Formula; Symmetry; Case; Theory; Average DOS within approximately ±0.2 eV of the Fermi level [states/eV per atom]
Hf2Ru; P4/mmm; -; vdW-DF-cx; 0.721
YAl(001) surface; Cmcm; 6.6-Å-thick slab; LDA; 0.724